Simulation summary

We ran r2SCAN+rVV10 on orthorhombic Sr3GeO (100) covered by cubic hafnium oxide (110) and found that its work of separation is 1.22 J/m², its shortest distance across is 2.46 Å and its interface dipole is 0.18 eV. We ran HSE06 on Zr substituting for Ti at the C49-TiSi2(010)/Si(001) interface (1.69×10¹⁴/cm²) (remark: an idealized interface; the same calculation in r2SCAN failed its lab check) and found that its electron barrier is 0.54 eV and its hole barrier is 0.61 eV. When the ZrRu/germanium (110) interface is calculated with r2SCAN, the interface energy is 0.46 J/m². We ran r2SCAN on the Ti3Pt5/boron phosphide (001) interface and found that its interface energy is 1.38 J/m². When I-42d ZnSnAs2(100) on F-43m BeTe(100), fit 2 is calculated with r2SCAN+rVV10 (remark: not checked against measurements), the valence offset (film less substrate) is 0.63 eV and the conduction offset (film less substrate) is -1.12 eV. When a film of trigonal GST (0001) on trigonal praseodymium(III) oxide (01-11) is calculated with r2SCAN+rVV10 with HSE06 band edges (remark: 4f levels left out), the valence offset (film less substrate) is 1.70 eV and the conduction offset (film less substrate) is -3.17 eV. We ran r2SCAN+rVV10 on Pmc21 InGaN2(010) [wurtzite (10-10)] on P42/mnm TiO2(100) and found that its work of separation is 1.41 J/m², its shortest distance across is 1.85 Å and its interface dipole is -0.37 eV. When orthorhombic neodymium orthoborate (011) covered by cubic NbIr3 (111) is calculated with r2SCAN+rVV10, the shortest distance across is 2.18 Å and the interface dipole is 2.56 eV. We ran HSE06 + spin-orbit coupling on Si0.5625Ge0.4375/Si0.90625Sn0.09375 on a (001) Si substrate and found that its electron barrier from the first layer into the second is -0.182 eV, its hole barrier from the first layer into the second is 0.059 eV, its calculated first layer's gap is 0.816 eV and its calculated second layer's gap is 0.693 eV. When a film of tetragonal gold(I) bromide (001) on tetragonal Ca4Sb2O (001) is calculated with r2SCAN+rVV10 with HSE06 band edges, the valence offset (film less substrate) is -1.49 eV and the conduction offset (film less substrate) is -0.35 eV. We ran r2SCAN+rVV10 on monoclinic Pd5B2 (100) covered by cubic HfMo2 (110) and found that its work of separation is 4.50 J/m², its shortest distance across is 2.19 Å and its contact potential is -0.73 eV. We ran r2SCAN+rVV10 on P63mc CuI(10-10) on P-3m1 La2O2Se(0001) and found that its work of separation is 0.75 J/m², its shortest distance across is 1.93 Å and its interface dipole is 1.24 eV. When a film of orthorhombic lanthanum indate (110) on hexagonal lithium niobite (0001) is calculated with r2SCAN+rVV10 with HSE06 band edges, the valence offset (film less substrate) is -2.53 eV and the conduction offset (film less substrate) is -0.54 eV. We ran r2SCAN+rVV10 on Cmcm TiSi2(010) on P63/mmc MgMoN2(0001) (remark: this method failed a lab check: work of separation) and found that its work of separation is 1.97 J/m². We ran r2SCAN on a crystalline tungsten carbide/a-HfSiO4 stack (remark: a learned potential made the glass) and found that its work function of the parted electrode is 4.207 eV and its unrelaxed work of separation is 1.045 J/m². When β-AlIn0.25Ga0.75O3/β-Al0.75Ga1.25O3 on a (001) β-Al0.75Ga1.25O3 substrate is calculated with a dielectric-dependent hybrid + spin-orbit coupling, the electron barrier from the first layer into the second is 0.171 eV, the calculated first layer's gap is 5.818 eV and the calculated second layer's gap is 5.937 eV. When a-Ga0.8Hf0.2O1.6/4H-SiC is calculated with r2SCAN with hybrid band edges (remark: a learned potential made the glass), the hole barrier is 2.376 eV. We ran r2SCAN+rVV10 with dielectric-dependent hybrid r2SCAN band edges on a film of tetragonal AlInAs2 (112) [zincblende (110)] on tetragonal silver indium sulfide (110), fit 3 (remark: not checked against measurements) and found that its valence offset (film less substrate) is 0.86 eV and its conduction offset (film less substrate) is 0.70 eV. We ran r2SCAN+rVV10 with HSE06 band edges on molybdenum diselenide monolayer supported on lead (111) (remark: this method failed a lab check: a barrier's change between two contacts, against spectra) and found that its electron barrier is 0.452 eV and its hole barrier is 1.353 eV. We ran r2SCAN on the Nb2Se3/zinc oxide (10-10) interface and found that its interface energy is 1.16 J/m². When bismuth oxychloride monolayer supported on hafnium ditelluride is calculated with r2SCAN+rVV10 with HSE06 band edges (remark: this method failed a lab check: a barrier's change between two contacts, against spectra), the hole barrier is 3.34 eV. We ran r2SCAN with HSE06 band edges on K on ZnSe(001) (remark: this method failed a lab check: a barrier's change between two contacts on one III–V crystal; this method failed a lab check: a barrier's change between two nitrides or other such compounds on Si or Ge) and found that its electron barrier is 1.67 eV and its hole barrier is 0.62 eV. When a film of indium (101) on hafnium silicate (100) (zircon type) is calculated with r2SCAN+rVV10 with HSE06 band edges, the electron barrier is 2.23 eV. When monoclinic arsenic trisulfide (010) covered by tetragonal iridium oxide (101) is calculated with r2SCAN+rVV10 (remark: this method failed a lab check: work of separation), the work of separation is 0.84 J/m². When a film of cubic rubidium bromide (110) on monoclinic Cu2SiSe3 (010) is calculated with r2SCAN+rVV10 with HSE06 band edges, the valence offset (film less substrate) is -1.87 eV and the conduction offset (film less substrate) is 2.08 eV. When orthorhombic cobalt digermanide (201) covered by monoclinic Pt3Si (10-1) is calculated with r2SCAN+rVV10, the work of separation is 2.52 J/m², the shortest distance across is 2.16 Å and the contact potential is 0.37 eV. When strontium zirconate/Sr0.5Ca0.5ZrO3 on a (001) NdScO3 substrate is calculated with a dielectric-dependent hybrid + spin-orbit coupling (remark: this method failed a lab check: barrier for electrons), the electron barrier from the first layer into the second is 0.123 eV. We ran r2SCAN on the pentatantalum trisilicide/silicon (001) interface, with segregated Ca and found that its interface energy is 1.23 J/m². When the calcium monosilicide/O-terminated diamond (111) interface is calculated with r2SCAN, the interface energy is -5.95 J/m². We ran r2SCAN+rVV10 on rhombohedral Sb2Te2Se (0001) covered by tungsten (110) [Im-3m] (remark: this method failed a lab check: work of separation) and found that its work of separation is 1.94 J/m². We ran r2SCAN on the Zr2Rh/zinc selenide (001) interface and found that its interface energy is -0.25 J/m². When ErH2 on AlN(0001) is calculated with r2SCAN, the interface energy is 1.82 J/m².